Simulation summary

| formula | case | theory | remark | thermodynamically stable charge state with EF at the valence band maximum of amorphous InGaZn4O7 [e] | thermodynamically stable charge state for EF at the a-InGaZn4O7 CBM [e] |
|---|---|---|---|---|---|
| Ti_Zn + H near the interface of amorphous Al2O3 on amorphous InGaZn4O7 | 2.3 Å from interface 1 on the amorphous InGaZn4O7 side | TASK | one site in one model; shallow levels aren't counted; includes a wider rearrangement of the stack; a lower state of another sort isn't counted | 3 | 1 |